Calculated properties

When WNi3GeSi3 (Pm) is calculated with PBEsol, the density is 8.331 g/cm³, the mean distance to the nearest neighbour is 2.347 Å, the lattice constant a is 5.665 Å, the lattice constant b is 2.914 Å, the lattice constant c is 6.242 Å and the β of the conventional cell is 91.02 °.

When Co4SiGe3 (R3) is calculated with PET-OMat-S (machine-learned potential), the bulk modulus is 163 GPa.

When HfZr3O8 (C222) is calculated with HSEsol, the calculated band gap is 5.53 eV.

We ran GFN1-xTB (tight binding) on NbSi7C8 (P3m1) and found that its volume is 11.6 Å³ per atom.

When a sheet of W2MoTe2SSe3 (-1.5% biaxial strain in its plane) is calculated with SCAN (remark: doubtful), the electron affinity is 3.52 eV.

When Ti3Ta2NbC6 (P3m1) is calculated with PBEsol, the volume is 10.5 Å³ per atom.

When NiFe2S4 (Fd-3m) is calculated with PBEsol, the density of states within about 0.4 eV of the Fermi level is 0.884 states/eV per atom, the spin polarisation near the Fermi level is -42.22 % and the largest spin moment on one atom is 0.914 μB.

We ran AM05 on GaGe (P63/mmc) and found that its volume is 19.1 Å³ per atom.

We ran MACE-MPA-0 (machine-learned potential) on Sc3Ga2Al3N8 (Cm) and found that its formation energy is -1.14 eV per atom.

We ran PBE+D3(BJ) on WMo3S4Se4 (P3m1) (+1.8% shear strain between [11-20] and [1-100]) (remark: doubtful: the gap is so narrow that the bands may be inverted) and found that its hole mass (harmonic mean over directions) is 1.182 m_e.

When B2NP (R3m) (+2% (0001) biaxial strain) is calculated with GFN1-xTB (tight binding), the lowest optical phonon at the zone centre (negative if imaginary) is 280.3 cm⁻¹.

We ran PET-OMat-S (machine-learned potential) on Sr2SbCl (P3m1) (keeping the Ca2SbCl lattice) (remark: without LO-TO splitting) and found that its highest zone-center phonon is 231 cm⁻¹.

We ran SevenNet-0 (machine-learned potential) on GeSSe (Pc) (remark: doubtful: it relaxed to a cell whose proportions differ from the given one's by over 8%) and found that its shear modulus (Hill average) is 9.08 GPa, its Young's modulus (Hill average) is 22.94 GPa, its highest zone-centre vibration of the computed cell is 345.3 cm⁻¹, its energy relative to the I212121 order is 0.267 meV/atom, its Poisson's ratio (Hill average) is 0.263 and its longitudinal speed of sound in a polycrystal is 2.763 km/s.

When AuBe (Pm-3m) is calculated with PBE, the density of states within about 0.2 eV of the Fermi level is 0.234 states/eV per atom, the mean Fermi velocity is 13.31 10⁵ m/s and the energy relative to the P213 structure is -13.86 meV/atom.

When Au4In7Sb (Amm2) (P = 2 GPa) is calculated with rVV10, the density of states within about 0.4 eV of the Fermi level is 0.317 states/eV per atom.

When GaBP2 (R3m) (-0.5% uniaxial strain parallel to [0001]) is calculated with HSE06@PBE, the calculated smallest direct gap is 2.083 eV.

We ran PET-OMAD-S (machine-learned potential) on alpha-tungstia (P4/ncc) (-1.5% (100) biaxial strain) and found that its energy relative to the unstrained cell is 4.200 meV/atom and its mean in-plane stress, positive in tension is -3.396 GPa.

We ran r2SCAN on TiNbAl4 (Amm2) and found that its density of states within about 0.2 eV of the Fermi level is 0.570 states/eV per atom.

We ran PBEsol on WMoO6 (P21/m) (at 12 GPa) and found that its volume is 13.1 Å³ per atom.

We ran PBE on TiNbCo4Al2 (R-3m) and found that its volume is 12.8 Å³ per atom.

We ran SCAN on FeNiO2 (C2/m) and found that its magnetic moment is 0.00 μB per atom.

When PtNi3Ge4 (P4/mmm) is calculated with PET-OMat-S (machine-learned potential), the volume is 14.0 Å³ per atom.

We ran LDA on Ag2CuAl (C2/c) (remark: doubtful: it includes the strain energy of another functional's geometry) and found that its energy relative to the Cm order with 100% unlike pairs is 3.295 meV/atom.

We ran revTPSS on HfCo2 (Fd-3m) and found that its density of states within about 0.2 eV of the Fermi level is 1.335 states/eV per atom.